Calculated properties

formula; symmetry; theory; remark; ΔH_mix relative to HfSe2 (P-3m1) and HfTe2 (P-3m1) [meV/atom]
Hf2TeSe3; Cm, No. 8; PBEsol; doubtful: it includes the strain energy of another functional's geometry; 4.945